DFT results

When a WS₂ stack of 5 layers with layer stacking AbA BcB CaC AbA CaC, sites lettered from the bottom (sites labeled bottom to top, uppercase for anions and lowercase for cations) is calculated with rev-vdW-DF2 (remark: not checked against measurements; this method probably binds layers somewhat too strongly), the interlayer binding energy (per interface) is 22.55 meV/Å². When 6-layer WSe₂ stacked AbA BcB CaC BcB AbA BcB from bottom to top (sites labeled bottom to top, uppercase for anions and lowercase for cations) is calculated with r2SCAN+rVV10 (remark: not checked against measurements), the interlayer binding energy (per interface) is 21.92 meV/Å². We ran r2SCAN+rVV10 on a SnSSe (Se-Sn-S from the bottom) on PtSe₂ bilayer sliding from AbC AcB to AbC BaC stacking (atomic planes listed from the bottom, A/B/C for anions, layers strained to share one in-plane unit cell) (remark: not checked against measurements) and found that its interlayer binding energy (in AbC BaC stacking) is 17.54 meV/Å², its sliding barrier (out of AbC BaC stacking) is 18.77 meV per unit cell, its sliding barrier per area (out of AbC BaC stacking) is 1.574 meV/Å², its sliding barrier (out of AbC AcB stacking) is 12.30 meV per unit cell and its peak interlayer shear stress (out of AbC BaC stacking) is 330 MPa. When a 4-layer InSe slab in the AbbA/BccB/CbbC/BccB stacking order (sites labeled bottom to top, uppercase for anions and lowercase for cations) is calculated with optB86b-vdW (remark: not checked against measurements; sensitive to the choice of valence shells), the interlayer binding energy (per interface) is 18.61 meV/Å².